F-43m GaSb(110) on I-42d AgInSe2(110) / DFT-HSE06 (remark: not checked against measurements) / valence band lineup (GaSb measured from AgInSe$_2$): 1.15 eV / conduction band lineup (GaSb measured from AgInSe$_2$): 0.91 eV
largely disordered BeZr–amorphous ZrO$_2$ interface, with 4.5 interfacial O atoms per nm² / DFT-r2SCAN (remark: a learned potential made the glass; this method failed its lab check) / Φ$_m$,eff: 3.543 eV